Computed values

r2SCAN+rVV10 gives LaSnOSe2 (P4/nmm, tetragonal) a wavelength (dip in reflectance) of 640 nm and a reflectance (dip in reflectance) of 21 %.

r2SCAN+rVV10 predicts that C16H38I2N4O2 (P-1, triclinic) has an elastic constant (C24) of -3.6 GPa, an elastic constant (C25) of -0.6 GPa, an elastic constant (C26) of 3.5 GPa, an elastic constant (C34) of -1.5 GPa, an elastic constant (C35) of 0.5 GPa and an elastic constant (C36) of -1.9 GPa.

r2SCAN meta-GGA predicts that CeFeSi (P4/nmm, tetragonal) has a unscreened plasma energy of free electrons of 2.06 eV, a lowest plasmon of 15.38 eV, a sunlight absorbed by an opaque piece of 47 %, a daylight through a 10 nm film of 31 % and a mean interband ε2 from 800 to 2500 nm of 37.

r2SCAN meta-GGA gives KSc(SO4)2 (C2/m, monoclinic) a distance to the next valence band of 0.06 eV.

r2SCAN meta-GGA gives CrRhPt4 (Fddd) a states at the Fermi level of 1.38 per eV per atom.

HSE06 hybrid DFT gives NiC2N4H2 (Pnnm, orthorhombic) a calculated band gap of 3.94 eV.

r2SCAN + spin-orbit coupling predicts that Na2H2P2O7 (Fddd, orthorhombic) has a valence spin splitting of 0.00 meV, a valence spin splitting coefficient α of 0.00 eV Å, a conduction spin splitting of 0.00 meV and a conduction spin splitting coefficient α of 0.00 eV Å.

r2SCAN meta-GGA gives PuO(AsO4) (C2/c, monoclinic) a sizes of spin moments (with spin-orbit coupling, Pu) of 2.51 μB.

r2SCAN+rVV10 predicts that C15H10F2N2O5 (Pc) has a distance to the next valence band of 0.00 eV.

r2SCAN+rVV10 gives C12H9I2N3Pb (Cc, monoclinic) a nearest neighbours (N–H) of 1.01 Å, a nearest neighbours (C–H) of 1.08 Å, a nearest neighbours (C–N) of 1.32 Å, a nearest neighbours (C–C) of 1.37 Å, a nearest neighbours (Pb–N) of 2.51 Å and a nearest neighbours (H–I) of 2.78 Å.

r2SCAN meta-GGA predicts that Ta4Co4Si7 (I4/mmm, tetragonal) has a shear modulus of 141 GPa, a Young's modulus of 354 GPa, a Poisson ratio of 0.25, a density of 10 g/cm³, a hydrostatic bulk modulus of 237 GPa and a universal anisotropy index of 0.05.

r2SCAN meta-GGA predicts that MgIn2F4 (C2/c, monoclinic) has a bulk modulus of 23 GPa.

r2SCAN meta-GGA gives LaPd2GaGe (P4/nmm) a quadrupole coupling size (Ga) of 9.52 MHz, a highest NQR line (Ga) of 4.76 MHz, a field gradient Vzz (Ge) of 0.39 ×10²¹ V/m², a field gradient's asymmetry (Ge) of 0.00, a quadrupole coupling size (Ge) of 1.83 MHz and a highest NQR line (Ge) of 0.305 MHz.

r2SCAN+rVV10 gives Sr2Ca2Sb2O (I4/mmm, tetragonal) an electron mass (in the ab plane) of 0.17 m_e and an electron mass (along c) of 1.0 m_e.

r2SCAN meta-GGA gives ScCuIn5 (P4/mmm, tetragonal) (remark: metallic, and in good metals electrons carry most of the heat) a bulk over shear modulus of 3.72, a longitudinal sound speed of 3.50 km/s, a transverse sound speed of 1.56 km/s, a mean sound speed of 1.75 km/s, a Debye temperature of 186 K and a minimum lattice thermal conductivity of 0.47 W/(m K).

HSE06 hybrid DFT gives CaCeN2 (I41/amd, tetragonal) a calculated band gap of 2.08 eV.

r2SCAN meta-GGA gives CaNiPN (P4/nmm, tetragonal) a plasma frequency of 3.60 eV, a rms Fermi velocity of 4.23 ×10⁵ m/s, a resistivity times mean free path of 16.4 ×10⁻¹⁶ Ω m², a lowest plasma frequency of 1.72 eV, a highest plasma frequency of 4.24 eV and a resistivity times mean free path along best axis of 12.0 ×10⁻¹⁶ Ω m².

r2SCAN+rVV10 gives C9H11AlO2S (P-1, triclinic) a mean Bader charge (Al) of 2.46 e, a mean Bader charge (H) of 0.03 e, a mean Bader charge (C) of -0.02 e, a mean Bader charge (O) of -1.38 e and a mean Bader charge (S) of 0.20 e.

r2SCAN+rVV10 shifted to the HSE06 gap gives CsFe2S3 (Cmcm, orthorhombic) a calculated onset above band gap of 0.03 eV, an onset of direct absorption at 10 per μm of 2.61 eV, a direct absorption at 589 nm of 0.00 per μm and an efficiency of an ideal solar cell 0.5 μm thick by direct absorption of 12.3 %.

When Al2O3 (phase not stated) is measured, the cohesive energy is 6.3761 eV per atom (298.15 K, enthalpy of atomisation at 298 K) and the density is 3.95 g/cm³ (fibre). r2SCAN meta-GGA predicts that Al2O3 (C2/c) has an energy above hull of 141 meV/atom, a cohesive energy of 6.31 eV/atom and a density of 2.93 g/cm³.

HSE06 hybrid DFT gives BiAsSe3 (P21/m, monoclinic) a calculated least direct gap of 1.19 eV, a calculated band gap with spin-orbit coupling of 0.66 eV and a calculated least direct gap with spin-orbit coupling of 1.00 eV.

r2SCAN + spin-orbit coupling gives YAlF6 (Fm-3m, cubic) a valence split off energy of 0.033 eV, a valence spin splitting of 0.00 meV, a valence spin splitting coefficient α of 0.00 eV Å, a conduction spin splitting of 0.00 meV and a conduction spin splitting coefficient α of 0.00 eV Å.

r2SCAN meta-GGA gives Y3Ni6Si2 (Im-3m, cubic) an energy of formation of -0.64 eV/atom.

r2SCAN meta-GGA gives Co2Sn5 (C2/c, monoclinic) an interband ε2 (0.5 eV) of 55, an interband ε2 (0.75 eV) of 39, an interband ε2 (1 eV) of 36, an interband ε2 (1.25 eV) of 31, an interband ε2 (1.5 eV) of 31 and an interband ε2 (2 eV) of 30.